Q: What does vdW-DF3-opt1 give for a Ca2BiF(001) slab [#14] (d_slab = 10.3 Å) (remark: doubtful: it includes the strain energy of another functional's geometry)?
A: The E_surf is 0.4 J/m2.

Q: What does MS1 give for a PdAu(100) slab [#51] (d_slab = 11.7 Å)?
A: The work function φ is 5.3 eV.

Q: What does DFT-PBEsol give for Zn_Cd in Cs3CdBr5 [#140] (1-in-4 replacement)?
A: The calculated largest energy gap near the Fermi level is 3.214 eV and the calculated energy separation between the highest filled and lowest empty states is 3.214 eV.

Q: What does DFT-r2SCAN give for vanadium substituting for Sr in distrontium stannate [#64] (x_V = 25%)?
A: The total spin magnetic moment of the cell is 1 μ_B and the largest local spin magnetic moment μ_spin is 0.768 μ_B.

Task: estimate the mTASK result for V_H (q = 0) in Ba2SeH2 [#164] (30 atoms per supercell).
Answer: calculated largest energy gap near the Fermi level 2.600 eV and calculated energy separation between the highest filled and lowest empty states 2.175 eV

Q: What does DFT-r2SCAN give for Ti2V10CrMo3 [#47]?
A: The DOS near EF (about ±0.4 eV) is 1.386 states/eV per atom and the E_mix (ref. TiV5Mo2 and TiV5Cr2, both I4/mmm) is 2.580 meV per atom.

Q: What does r2SCAN+SOC give for calcium hafnium sulfide [#62] (remark: doubtful: it includes the strain energy of another functional's geometry)?
A: The E_f is -2.1 eV atom⁻¹.

Task: estimate the DFT-PBEsol result for CrIrAl2 [Fm-3m].
Answer: average volume per atom 13 Å3/atom